First-principles data

Formula	Symmetry	System	Method	Remark	Result	experiment
Hf<sub>2</sub>HgC	Cmcm, orthorhombic	-	PET-OMAD-S (machine-learned potential)	-	G<sub>H</sub> 73.11 GPa; E<sub>VRH</sub> 185.5 GPa; VRH Poisson's ratio 0.269; polycrystalline longitudinal elastic wave velocity v<sub>l</sub> 4.020 km/s; polycrystalline shear wave velocity 2.261 km/s; Θ<sub>D</sub> (elastic) 294.0 K	-
In<sub>2</sub>BiSe	R-3m, rhombohedral	-	MACE-MPA-0 (machine-learned potential)	-	G<sub>H</sub> 10.11 GPa; E<sub>VRH</sub> 27.89 GPa; elastic stiffness coefficient c<sub>11</sub> 52.95 GPa; elastic stiffness coefficient c<sub>12</sub> 32.18 GPa; elastic stiffness coefficient c<sub>13</sub> 34.52 GPa; elastic stiffness coefficient c<sub>33</sub> 40.94 GPa	-
ordered InP<sub>0.8</sub>As<sub>0.2</sub>	R-3m, rhombohedral	-	MACE-MPA-0 (machine-learned potential)	-	G<sub>H</sub> 33.25 GPa; E<sub>VRH</sub> 87.00 GPa; elastic stiffness coefficient c<sub>11</sub> 119.0 GPa; elastic stiffness coefficient c<sub>12</sub> 52.71 GPa; elastic stiffness coefficient c<sub>13</sub> 56.83 GPa; elastic stiffness coefficient c<sub>33</sub> 109.7 GPa	-
Mn<sub>3</sub>Fe<sub>2</sub>Ni<sub>2</sub>	R3m, rhombohedral	-	SevenNet-l3i5 (machine-learned potential)	-	G<sub>H</sub> 60.20 GPa; E<sub>VRH</sub> 169.5 GPa; elastic stiffness coefficient c<sub>11</sub> 445.0 GPa; elastic stiffness coefficient c<sub>12</sub> 222.0 GPa; elastic stiffness coefficient c<sub>13</sub> 219.9 GPa; elastic stiffness coefficient c<sub>33</sub> 546.4 GPa	-
Au<sub>2</sub>InBi<sub>2</sub>	P2<sub>1</sub>/m, monoclinic	-	SevenNet-0 (machine-learned potential)	doubtful: it relaxed to a cell whose proportions differ from the given one's by over 8%	G<sub>H</sub> 5.34 GPa; E<sub>VRH</sub> 15.48 GPa; VRH Poisson's ratio 0.448; polycrystalline longitudinal elastic wave velocity v<sub>l</sub> 2.232 km/s; polycrystalline shear wave velocity 0.682 km/s; Θ<sub>D</sub> (elastic) 77.33 K	-
YMnCoGe<sub>2</sub>	I-4m2, tetragonal	-	PET-OMat-S (machine-learned potential)	-	G<sub>H</sub> 52.74 GPa; E<sub>VRH</sub> 136.5 GPa; elastic stiffness coefficient c<sub>11</sub> 170.6 GPa; elastic stiffness coefficient c<sub>12</sub> 71.52 GPa; elastic stiffness coefficient c<sub>13</sub> 84.39 GPa; elastic stiffness coefficient c<sub>33</sub> 171.7 GPa	-
LiRuNiGa	F-43m, cubic	-	PET-OMat-S (machine-learned potential)	-	G<sub>H</sub> 60.63 GPa; E<sub>VRH</sub> 159.1 GPa; elastic stiffness coefficient c<sub>11</sub> 189.4 GPa; elastic stiffness coefficient c<sub>12</sub> 116.8 GPa; elastic stiffness coefficient c<sub>44</sub> 85.49 GPa; VRH Poisson's ratio 0.312	-
Sr<sub>2</sub>Fe<sub>3</sub>O<sub>3</sub>S<sub>2</sub>	Pbam, orthorhombic	-	PET-OMat-S (machine-learned potential)	doubtful: it relaxed to a cell whose proportions differ from the given one's by over 8%	G<sub>H</sub> 39.24 GPa; E<sub>VRH</sub> 101.0 GPa; VRH Poisson's ratio 0.286; polycrystalline longitudinal elastic wave velocity v<sub>l</sub> 5.260 km/s; polycrystalline shear wave velocity 2.878 km/s; Θ<sub>D</sub> (elastic) 379.6 K	-
Zr<sub>4</sub>C<sub>2</sub>NO	R-3m, rhombohedral	-	SevenNet-l3i5 (machine-learned potential)	-	G<sub>H</sub> 94.64 GPa; E<sub>VRH</sub> 247.4 GPa; elastic stiffness coefficient c<sub>11</sub> 352.6 GPa; elastic stiffness coefficient c<sub>12</sub> 151.1 GPa; elastic stiffness coefficient c<sub>13</sub> 145.8 GPa; elastic stiffness coefficient c<sub>33</sub> 331.4 GPa	-
Co<sub>2</sub>PtPdSi<sub>2</sub>	P-4m2, tetragonal	-	PET-OMat-S (machine-learned potential)	-	G<sub>H</sub> 59.89 GPa; E<sub>VRH</sub> 161.5 GPa; elastic stiffness coefficient c<sub>11</sub> 253.4 GPa; elastic stiffness coefficient c<sub>12</sub> 169.6 GPa; elastic stiffness coefficient c<sub>13</sub> 109.6 GPa; elastic stiffness coefficient c<sub>33</sub> 314.1 GPa	-
NaMg2AlSe4	I-42m	-	DFT-PBEsol	-	G<sub>H</sub> 11.37 GPa; E<sub>VRH</sub> 31.07 GPa; elastic stiffness coefficient c<sub>11</sub> 66.04 GPa; elastic stiffness coefficient c<sub>12</sub> 35.09 GPa; elastic stiffness coefficient c<sub>13</sub> 37.38 GPa	-
Mn<sub>3</sub>FePd<sub>2</sub>Ni<sub>6</sub>	Pmm2, orthorhombic	-	MACE-MPA-0 (machine-learned potential)	-	G<sub>H</sub> 79.17 GPa; E<sub>VRH</sub> 204.5 GPa; VRH Poisson's ratio 0.292; polycrystalline longitudinal elastic wave velocity v<sub>l</sub> 5.567 km/s; polycrystalline shear wave velocity 3.019 km/s; Θ<sub>D</sub> (elastic) 431.9 K	-
Pt<sub>4</sub>Al	I4/m, tetragonal	-	EAM (force field)	-	G<sub>H</sub> 60.94 GPa; E<sub>VRH</sub> 169.3 GPa; elastic stiffness coefficient c<sub>11</sub> 322.5 GPa; elastic stiffness coefficient c<sub>12</sub> 212.1 GPa; elastic stiffness coefficient c<sub>13</sub> 223.9 GPa; elastic stiffness coefficient c<sub>33</sub> 314.7 GPa	-
FePTe	P2<sub>1</sub>/c, monoclinic	-	DFT-PBEsol	-	G<sub>H</sub> 115.0 GPa; E<sub>VRH</sub> 272.4 GPa; VRH Poisson's ratio 0.184; polycrystalline longitudinal elastic wave velocity v<sub>l</sub> 6.343 km/s; polycrystalline shear wave velocity 3.947 km/s	-
BiAt3	R-3	-	PET-MAD-S 1.6+D3(BJ) (machine-learned potential)	-	G<sub>H</sub> 6.03 GPa; E<sub>VRH</sub> 15.69 GPa; elastic stiffness coefficient c<sub>11</sub> 25.27 GPa; elastic stiffness coefficient c<sub>12</sub> 8.89 GPa; elastic stiffness coefficient c<sub>13</sub> 9.30 GPa; elastic stiffness coefficient c<sub>33</sub> 15.90 GPa	-
Cd<sub>3</sub>SbCl<sub>3</sub>	Pm-3m, cubic	on the lattice of Cd3SbBr3	PET-OMat-S (machine-learned potential)	-	G<sub>H</sub> 13.99 GPa; E<sub>VRH</sub> 35.75 GPa; elastic stiffness coefficient c<sub>11</sub> 47.55 GPa; elastic stiffness coefficient c<sub>12</sub> 16.36 GPa; elastic stiffness coefficient c<sub>44</sub> 13.02 GPa; VRH Poisson's ratio 0.277	-
La<sub>3</sub>Ru<sub>2</sub>Pb<sub>3</sub>	C2/m, monoclinic	-	PET-OMat-S (machine-learned potential)	-	G<sub>H</sub> 27.52 GPa; E<sub>VRH</sub> 71.94 GPa; VRH Poisson's ratio 0.307; polycrystalline longitudinal elastic wave velocity v<sub>l</sub> 3.240 km/s; polycrystalline shear wave velocity 1.710 km/s; Θ<sub>D</sub> (elastic) 188.9 K	-
SnO2	C2/m	-	DFT (r2SCAN)	-	G<sub>H</sub> 57.17 GPa; E<sub>VRH</sub> 150.9 GPa; VRH Poisson's ratio 0.320; polycrystalline longitudinal elastic wave velocity v<sub>l</sub> 5.747 km/s; polycrystalline shear wave velocity 2.958 km/s	SnO2 (P42/mnm): Young's modulus = 263 GPa (298 K), Poisson's ratio = 0.29 (298 K); SnO2 (rutile, P42/mnm): shear modulus = 101.67 GPa (298 K, Hill average from single-crystal constants, ultrasonic pulse), longitudinal speed of sound = 7.02 km/s, transverse speed of sound = 3.75 km/s (polycrystal)
TaPdCuIn	F-43m, cubic	-	PET-OMat-S (machine-learned potential)	-	G<sub>H</sub> 31.74 GPa; E<sub>VRH</sub> 88.96 GPa; elastic stiffness coefficient c<sub>11</sub> 160.9 GPa; elastic stiffness coefficient c<sub>12</sub> 145.0 GPa; elastic stiffness coefficient c<sub>44</sub> 72.05 GPa; VRH Poisson's ratio 0.401	-
SrGeTe<sub>2</sub>	P4/mmm, tetragonal	-	PET-OMAD-S (machine-learned potential)	-	G<sub>H</sub> 20.98 GPa; E<sub>VRH</sub> 52.76 GPa; elastic stiffness coefficient c<sub>11</sub> 66.21 GPa; elastic stiffness coefficient c<sub>12</sub> 37.79 GPa; elastic stiffness coefficient c<sub>13</sub> 4.11 GPa; elastic stiffness coefficient c<sub>33</sub> 101.8 GPa	-
V10Si6C	P-31m	-	PET-MAD-S 1.6 (machine-learned potential)	-	G<sub>H</sub> 140.7 GPa; E<sub>VRH</sub> 338.1 GPa; elastic stiffness coefficient c<sub>11</sub> 399.3 GPa; elastic stiffness coefficient c<sub>12</sub> 119.4 GPa; elastic stiffness coefficient c<sub>13</sub> 78.22 GPa; elastic stiffness coefficient c<sub>33</sub> 356.6 GPa	-
LiCdBN<sub>2</sub>	I-4m2, tetragonal	-	PET-OMAD-S (machine-learned potential)	-	G<sub>H</sub> 17.10 GPa; E<sub>VRH</sub> 47.85 GPa; elastic stiffness coefficient c<sub>11</sub> 105.1 GPa; elastic stiffness coefficient c<sub>12</sub> 52.76 GPa; elastic stiffness coefficient c<sub>13</sub> 67.99 GPa; elastic stiffness coefficient c<sub>33</sub> 135.6 GPa	-
NbCo4Al	F-43m	-	PET-OMat-S (machine-learned potential)	-	G<sub>H</sub> 71.09 GPa; E<sub>VRH</sub> 191.2 GPa; elastic stiffness coefficient c<sub>11</sub> 279.5 GPa; elastic stiffness coefficient c<sub>12</sub> 167.4 GPa; elastic stiffness coefficient c<sub>44</sub> 83.33 GPa; VRH Poisson's ratio 0.344	-
Rb<sub>2</sub>Sn<sub>3</sub>Te<sub>5</sub>	C2/m, monoclinic	-	PET-MAD-S 1.6 (machine-learned potential)	-	G<sub>H</sub> 7.89 GPa; E<sub>VRH</sub> 20.44 GPa; VRH Poisson's ratio 0.295; polycrystalline longitudinal elastic wave velocity v<sub>l</sub> 2.344 km/s; polycrystalline shear wave velocity 1.264 km/s; Θ<sub>D</sub> (elastic) 123.7 K	-
TiPd7	Fm-3m	at 3 GPa	GFN1-xTB (tight binding)	-	G<sub>H</sub> 42.27 GPa; E<sub>VRH</sub> 116.5 GPa; elastic stiffness coefficient c<sub>11</sub> 191.9 GPa; elastic stiffness coefficient c<sub>12</sub> 143.9 GPa; elastic stiffness coefficient c<sub>44</sub> 61.67 GPa; VRH Poisson's ratio 0.379	-
cadmium aluminum oxide	Imma, orthorhombic	-	PET-OMat-S (machine-learned potential)	-	G<sub>H</sub> 78.90 GPa; E<sub>VRH</sub> 205.6 GPa; VRH Poisson's ratio 0.303; polycrystalline longitudinal elastic wave velocity v<sub>l</sub> 7.472 km/s; polycrystalline shear wave velocity 3.970 km/s; Θ<sub>D</sub> (elastic) 595.4 K	-
TiPt<sub>3</sub>Li<sub>2</sub>	Cmmm, orthorhombic	-	PET-OMAD-S (machine-learned potential)	-	G<sub>H</sub> 61.06 GPa; E<sub>VRH</sub> 159.8 GPa; VRH Poisson's ratio 0.309; polycrystalline longitudinal elastic wave velocity v<sub>l</sub> 4.093 km/s; polycrystalline shear wave velocity 2.154 km/s; Θ<sub>D</sub> (elastic) 300.4 K	-
Ba2Mg5Si3	P4mm	-	PET-MAD-S 1.6 (machine-learned potential)	-	G<sub>H</sub> 33.31 GPa; E<sub>VRH</sub> 78.56 GPa; elastic stiffness coefficient c<sub>11</sub> 83.01 GPa; elastic stiffness coefficient c<sub>12</sub> 16.29 GPa; elastic stiffness coefficient c<sub>13</sub> 23.21 GPa; elastic stiffness coefficient c<sub>33</sub> 76.01 GPa	-
MnAu<sub>5</sub>	Cmmm, orthorhombic	-	MACE-MPA-0 (machine-learned potential)	-	G<sub>H</sub> 23.98 GPa; E<sub>VRH</sub> 67.64 GPa; VRH Poisson's ratio 0.410; polycrystalline longitudinal elastic wave velocity v<sub>l</sub> 3.111 km/s; polycrystalline shear wave velocity 1.215 km/s; Θ<sub>D</sub> (elastic) 157.3 K	-
BeMgO<sub>2</sub>	I-42d, tetragonal	-	DFT (LDA)	-	G<sub>H</sub> 71.60 GPa; E<sub>VRH</sub> 188.1 GPa; elastic stiffness coefficient c<sub>11</sub> 274.1 GPa; elastic stiffness coefficient c<sub>12</sub> 127.1 GPa; elastic stiffness coefficient c<sub>13</sub> 151.3 GPa	-
CoCuInSb	P2/m, monoclinic	-	SevenNet-0 (machine-learned potential)	-	G<sub>H</sub> 26.89 GPa; E<sub>VRH</sub> 73.60 GPa; VRH Poisson's ratio 0.369; polycrystalline longitudinal elastic wave velocity v<sub>l</sub> 3.962 km/s; polycrystalline shear wave velocity 1.808 km/s; Θ<sub>D</sub> (elastic) 231.0 K	-
ordered In<sub>0.8</sub>Ga<sub>0.2</sub>N	I4/m, tetragonal	-	GFN1-xTB (tight binding)	-	G<sub>H</sub> 69.74 GPa; E<sub>VRH</sub> 174.8 GPa; elastic stiffness coefficient c<sub>11</sub> 244.3 GPa; elastic stiffness coefficient c<sub>12</sub> 67.24 GPa; elastic stiffness coefficient c<sub>13</sub> 43.97 GPa; elastic stiffness coefficient c<sub>33</sub> 264.6 GPa	-